DFT results

* reaction Zr(CH3NCH2)(N(CH3)2)* → Zr(N(CH3)2)* + CH3NCH2* on Al-terminated D023-ZrAl3(110): RPBE//rev-vdW-DF2 (remark: this method puts whole depositions too far uphill) ΔE of reaction with adsorbates at infinite separation 0.66 eV
* F/a-Al2O3 at 7.2 F atoms nm⁻², C atom (bonded to H and 2 C; one of 3 alike) of intact adsorbed MgCp2, areal coverage of 0.90 per square nanometer: r²SCAN on r²SCAN+rVV10 geometries (remark: one small patch, and a learned potential made the glass; the surface is metastable, as it has a lower form; partly dissociated, with a bond stretched by over 18%; a bond of the surface opens) ground-state Bader charge of C -0.07 e, C Bader charge (core-hole state, incl. hole charge) -1.23 e, screening electrons gained by the adsorbate with the core hole (Bader count, which overstates charge transfer) 0.10, peak-to-peak variation of the initial-state carbon 1s shift among like atoms 0.38 eV
* freestanding graphene, one impact of a neutral 25 eV F atom, incident along the normal, aimed at a point 0.1 Å from the highest C atom, on a line that passes 0.10 Å from C at the top and 1.36 Å from C at the top, slab at 0 K: r²SCAN molecular dynamics (remark: not checked against measurements; an atom too slow to escape was removed all the same; one trajectory, not a mean) residual broken-bond count in the slab 0.00
* hafnia in Pca2_1, #29, Mg_Hf–Mg_Hf pair, charge -1, spin 1/2, about C1 symmetry, nucleus: Hf with 7 O at 2.06 to 2.28 Å, 4.14 Å from the atom with the most spin: DD-PBE0 on HSE06 geometries (remark: this charge is never the stable one; the electron may be partly the host's own; the isotropic part lacks core polarization) ¹⁷⁷Hf Fermi contact hyperfine interaction 1.47 MHz, axial part (A∥ − A_iso)/2 of the ¹⁷⁷Hf hyperfine tensor 0.46 MHz